DFT results

Formula; Symmetry; System; Theory; Result
ErSI; Pmmn; temperature: 300; r2SCAN+rVV10; "lattice thermal conductivity along the most conductive direction at 300 K (dispersion-corrected r2SCAN) 4.1 W/(m K); lattice contribution to the thermal conductivity at 300 K (directional average, single isotope per element, r2SCAN + BTE) 2.64 W/(m K); r2SCAN BTE 4ph share of heat-carrying phonon scattering at T = 300 K 21 %; phonon mean free path at which the normalized cumulative κ_L reaches 0.5 (BTE with r2SCAN, T = 300 K) 13.2 nm"
TaOCl2; C2/m; temperature: 300; r2SCAN+rVV10; "lattice thermal conductivity along the most conductive direction at 300 K (dispersion-corrected r2SCAN) 14.5 W/(m K); lattice contribution to the thermal conductivity at 300 K (directional average, single isotope per element, r2SCAN + BTE) 10.00 W/(m K); r2SCAN BTE 4ph share of heat-carrying phonon scattering at T = 300 K 12 %; phonon mean free path at which the normalized cumulative κ_L reaches 0.5 (BTE with r2SCAN, T = 300 K) 30.4 nm; r2SCAN-BTE κ_l ∥ a at 300 K 1.80 W/(m K); BTE-calculated b-direction phonon thermal conductivity κ_ph at 300 K in r2SCAN 14.44 W/(m K)"